DFT results

compound; space group; functional; density of electronic states g(E) within roughly 0.2 eV on either side of the Fermi level [states/eV per atom]
Pt1 S2 Se2 W1; Cm; r2SCAN+D3(BJ); 0.483